First-principles data

compound  symmetry  case  functional  remark  result  lab value
PtTeCl2  -  neutral tellurium-site vacancy in a sheet, 32-atom cell  WC  -  E_vac − E_CBM 5.03 eV  -
Hf4SeS  P-6m2  Mo substituting for Hf (3-fold site), 1 in 16  PBEsol  -  DOS within ~0.4 eV of EF 0.573 states/eV per atom  -
rock-salt TaC  Fm-3m  (001) surface, 8.9 Å film  r2SCAN+rVV10  doubtful: it includes the strain energy of another functional's geometry  surface energy σ 1.99 J/m²  TaC (phase not stated): mean surface energy 1.29 J/m² (1373 K)
ScBi2S4Br  C2/m  neutral bismuth-site vacancy, 48-atom cell  PBEsol+SOC  doubtful: differences from other cells or methods may come from unequal k-meshes, smearings or other settings  maximum local spin moment 0.212 μ_B  -
Mg6Ag5Sn  C2/m  neutral Mg vacancy (14-fold site), 24-atom cell, from the pure elements  PBEsol  -  defect formation energy 1.24 eV  -
ordered Cd0.4Zn0.6S0.2Se0.8  C2  -  PET-OMAD-S (machine-learned potential)  -  lowest zone-centre optic mode frequency (negative when imaginary) 56.98 cm-1  -
Ti4AlGeN2  P-6m2  (11-20) surface, 6.0 Å film  r2SCAN  -  DOS within ~0.2 eV of EF 0.531 states/eV per atom  -
Sc3Rh2In3  P-62m  (10-10) face, 12.8 Å film  LDA  doubtful: it includes the strain energy of another functional's geometry  surface energy σ 1.80 J/m²  -
YSc5InN7  Cm  neutral nitrogen-site vacancy (site 6 of 7), 28-atom cell  HSE06  -  calculated largest Eg near the Fermi energy 1.075 eV; calculated highest occupied to lowest unoccupied eigenvalue gap 0.000 eV  -
Mg2ZnN2  I4/mmm  (110) face, 11.1 Å film  r2SCAN+D3(BJ)-ATM  -  surface energy σ 0.89 J/m²  -
Pt8Au  Immm  -  PET-OMAD-S (machine-learned potential)  -  bulk modulus 248 GPa  -
Cd3MgS3Se  Pmm2  -  LDA  -  cell volume per atom 24.1 Å³ per atom  -
cobalt pyrophosphate (Co2P2O7)  C2/m  -  HSE12  -  maximum local spin moment 2.750 μ_B  -
La6Bi2AsTe3  P-1  neutral Te vacancy (site 2 of 2), 36-atom cell, from the pure elements  PET-MAD-S 1.6 (machine-learned potential)  -  defect formation energy 4.72 eV  -
Li2CaHfF8  I-4  neutral fluorine-site vacancy (next to 1 Li), 24-atom cell  r2SCAN+rVV10  -  M_tot per cell 1 μ_B; maximum local spin moment 0.152 μ_B  -
Zr2V3Pt  P6_3/mmc  neutral antisite vanadium on the zirconium sublattice, 36-atom cell, from the pure elements  r2SCAN  -  defect formation energy 1.15 eV  -